Computed values

Calculations on tetrakis(dimethylamido)hafnium adsorbed on a full inhibitor layer of trimethylamine (bound by NMe3 → C3H8N* + ½ H2; 3.2 per nm²), less one molecule per cell, on Ru(0001) (clean surface) (simulation cell cross-section 1.57 nm²) with rev-vdW-DF2//r2SCAN+rVV10 (remark: not checked against measurements) yield a non-dissociative adsorption energy (negative if bound) of -0.87 eV. With r2SCAN+rVV10, we obtain for tetrakis(tert-butoxo)hafnium adsorbed on a full inhibitor layer of butanethiol (bound by BuSH → C4H9S* + ½ H2; 6.1 per nm²), less one molecule per cell, on Cu(111) (clean surface) (simulation cell cross-section 1.48 nm²) (remark: not checked against measurements) a non-dissociative adsorption energy (negative if bound) of -0.88 eV. With rev-vdW-DF2//r2SCAN+rVV10, we obtain for MoF6 adsorbed on a full inhibitor layer of bis(dimethylamino)dimethylsilane (bound by SiMe2(NMe2)2 → SiC4H12N* + C2H6N*; 1.1 per nm²), less one molecule per cell, on clean TiN(100) (simulation cell cross-section 1.78 nm²) (remark: not checked against measurements) a non-dissociative adsorption energy (negative if bound) of -4.50 eV. With optB88-vdW//r2SCAN+rVV10, we obtain for tetrakis(dimethylamido)hafnium adsorbed on a full inhibitor layer of butanoic acid (bound by nPrCOOH + OH* → C4H7O2* + H2O; 3.4 per nm²) on amorphous SiO2 with 4.1 OH per nm² (1.45 nm² cell) (remark: not checked against measurements; one patch of a glass that a learned potential made; the slab has a lower form) a non-dissociative adsorption energy (negative if bound) of -1.18 eV.